compound & space group & case & method & electron affinity [eV] & lab value \\
\hline
chalcopyrite CdSnP$_{2}$ (110) surface & I-42d, No. 122 & thickness t = 4.2 Å & optB88-vdW & 4.36 & CdSnP2 (chalcopyrite, I-42d): electron affinity = 4.41 eV \\